Compound, System, Method, Remark, Intensity-weighted average harmonic wavenumber [cm-1], Harmonic wavenumber after deuteration (H → D) [cm-1]
otherwise H-covered Si(110), "band of the antisymmetric Si-Cl stretch of Cl bonded to Si (2 modes per cell) at the reacting site after the step SiCl4(g) → SiCl3* + Cl* (at two bonded surface atoms (bare Si and bare Si)), 1.3 nm² cell", r²SCAN+rVV10, the product may have lower forms, 564, 564